First-principles data

[HSE06+D3] CS2 (space group P42/mnm): calculated smallest direct gap = 4.066 eV, elastic constant C11 = 2.93 GPa, elastic constant C12 = 3.18 GPa, elastic constant C13 = 3.00 GPa, elastic constant C33 = 5.44 GPa, elastic constant C44 = 1.16 GPa
[r²SCAN] Fe8Ir (space group I4/mmm) (remark: doubtful: it relaxed to a cell whose proportions differ from the given one's by over 8%): volume = 12 Å³ per atom
[r²SCAN] CdO6PbZn3 (space group R3m): density = 7.021 g/cm³, mean distance to the nearest neighbour = 2.045 Å, lattice constant a = 3.465 Å, lattice constant c = 41.74 Å, mean distance from the Pb site to its 7 nearest neighbours = 2.262 Å
[SG4] RhNiPt2Al4 (space group Imm2): calculated band gap = 0.0 eV
[rVV10] C26H8Cl2F14N2O4 (space group P-1): bulk modulus = 14 GPa
[GGA-PBEsol] Al5Co2Sc (space group I4/mmm): density of states within about 0.2 eV of the Fermi level = 0.546 states/eV per atom
[SCAN] Pd3S3SeTe2 (space group P3m1) (remark: doubtful: it includes the strain energy of another functional's geometry): formation energy = -0.3 eV per atom
[GGA-PBEsol] Li3O4Sb (space group C2/m): bulk modulus = 88 GPa
[MACE-MPA-0 (machine-learned potential)] Pd13Ti3 (space group P-6m2): bulk modulus = 171 GPa
[LDA] CoCu3Ti4 (space group I4mm): calculated band gap = 0.0 eV
[LAK] CuInSn (space group F-43m): density of states within about 0.2 eV of the Fermi level = 0.314 states/eV per atom, mean Fermi velocity = 11.66 10⁵ m/s
[r2SCAN+rVV10] HfS2Se2Zr (space group Pm): energy relative to the Cm order = 0.016 meV/atom
[SOGGA] CdS6Zn5 (space group R3), uniaxial [11-20] strain of +4.5%, laterally clamped: hole mass (harmonic mean over directions) = 0.400 m_e
[GGA-PBEsol] Fe4Hf3Nb (space group P4/mmm) (remark: without LO-TO splitting): highest zone-center phonon frequency = 250 cm⁻¹
[PET-OMat-S+D3(BJ) (machine-learned potential)] Hf4S6Se4Zr (space group P3m1): volume = 23 Å³ per atom
[PET-OMat-S (machine-learned potential)] TiTaCo4Ir2 (space group Pmm2): lowest optical phonon at the zone centre (negative if imaginary) = 117.5 cm⁻¹
[AM05+SOC] CuAl2-type FeGe2: net magnetic moment = 0.4 μB per atom
[revTPSS] C18H8Se4 (space group P21/c): mean electron effective mass = 3.25 electron masses
[GGA-PBEsol] IrNbSi (space group P-62m), constrained to the MoIrSi lattice: density of states within about 0.2 eV of the Fermi level = 0.947 states/eV per atom
[GGA-PBEsol] GaGdRh (space group C2/m): volume = 20 Å³ per atom
[GGA-PBEsol] Cs3NbO4 (space group I-42m): elastic Debye temperature = 144.7 K
[r²SCAN] Ni4SbSn (space group P4mm): density of states within about 0.2 eV of the Fermi level = 0.659 states/eV per atom
[HSE06] NiSi2Ti2 (space group P4/mbm): volume = 14 Å³ per atom
[r2SCAN+D3(BJ)] Sb2Te3 (space group Fmm2): density = 6.207 g/cm³, mean distance to the nearest neighbour = 3.027 Å, lattice constant a = 4.269 Å, lattice constant b = 21.46 Å, lattice constant c = 7.315 Å, mean distance from the Sb site to its 6 nearest neighbours = 3.090 Å [experimental value: Sb2Te3 (R-3m): density 6.44 g/cm³ (298 K)]